formula	symmetry	case	theory	remark	result
Cr₃MnAl₂	P4mm	-	DFT (r2SCAN)	-	mass density 5.37 g/cm^3; signed distance to the hull of all other phases (positive above) 49 meV atom⁻¹; cohesion energy 3.63 eV atom⁻¹; N(EF) 0.44 per eV per atom
rhombohedral bismuth iron oxide	-	-	DFT (r2SCAN)	-	average altermagnetic (AM) splitting of opposite-spin bands 0.043 eV; altermagnetic (AM) stabilisation energy ΔE = min(E_non-AM) − min(EAM) 74.5 meV per magnetic atom
ZrTi₂Ga₄	I4/mmm	-	DFT (r2SCAN)	-	total magnetic moment per atom 0.00 μ_B/atom
thortveitite (scandium pyrosilicate)	-	-	DFT (r2SCAN)	-	total magnetic moment per atom 0.00 μ_B/atom
Ca6VO8	Fm-3m	-	DFT (r2SCAN)	the magnetic order is undecided	maximum atomic magnetic moment μ_max 0.79 Bohr magnetons; magnetization 0.00 T; ferromagnetic stabilization energy relative to the lowest competing magnetic order -1 meV per magnetic atom
Li2CaAl2Si2	R-3m	-	DFT (r2SCAN)	-	formation energy per atom -0.35 eV atom⁻¹
MnSnF₄	Cmc2₁	(021) surface	r2SCAN+U	may be polar	surface energy σ 0.47 J/m2
Ba₃Bi₂O₆	I4/mmm	(101) surface	DFT (r2SCAN)	-	ionisation energy 2.94 eV
Sr4NiRe2O12	R-3m	-	DFT (r2SCAN)	-	formation energy per atom -2.46 eV atom⁻¹
LiC₃H₂N₇·H₂O	P1̄	-	r2SCAN+rVV10	-	calculated E_gap 4.05 eV
Ti2PdC	P63/mmc	-	DFT (r2SCAN)	-	bulk elastic modulus 182 GPa
SrGd2O4	Pnma	-	a test of r2SCAN's magnetic order (no splitting calculated)	not an altermagnet	HSE06 mean altermagnetic band splitting 0.000 eV
Ba₃AlP₃	Cmce	-	DFT (r2SCAN)	-	G 20 GPa; Young's modulus (Y) 53 GPa
Cd₃Se₂S	Cc	-	r2SCAN+rVV10	-	total magnetic moment per atom 0.00 μ_B/atom
Ba₃(BO₃)P	P6₃/mmc	-	r2SCAN+rVV10	-	mass density 4.73 g/cm^3; cohesion energy 5.68 eV atom⁻¹
BiScO4	P2/c	-	the RPA on the bulk modulus (on r2SCAN's orbitals)	-	RPA bulk modulus 155.7 GPa
Ba4Bi2O	I4/mmm	-	r2SCAN+rVV10	-	total magnetic moment per atom 0.00 μ_B/atom
zinc-blende HgSe	F-43m	-	G0W0@HSE06 with spin-orbit coupling	-	signed inversion gap at the G0W0 level (negative when bands are inverted) -0.32 eV; energy margin of the topological classification (G0W0) 0.32 eV
MnGa3	P42/mnm	-	DFT (r2SCAN)	-	mass density 6.61 g/cm^3; signed distance to the hull of all other phases (positive above) 66 meV atom⁻¹; cohesion energy 3.03 eV atom⁻¹; N(EF) 0.14 per eV per atom
Cs2SnO2	P-1	-	r2SCAN+rVV10	-	total magnetic moment per atom 0.00 μ_B/atom
MgTi4Co5	R-3m	(0001) surface	DFT (r2SCAN)	-	work function φ 3.76 eV
CdBiP	C2	-	r2SCAN+rVV10	-	formation energy per atom 0.02 eV atom⁻¹
Rb₂AsCl₅	P2₁/c	(110) surface	r2SCAN+rVV10	perhaps lowered by a distortion	surface energy σ 0.22 J/m2
Gd₃As₂Te	C2/m	-	DFT (r2SCAN)	-	mass density 7.68 g/cm^3; signed distance to the hull of all other phases (positive above) 13 meV atom⁻¹; cohesion energy 5.08 eV atom⁻¹; N(EF) 0.37 per eV per atom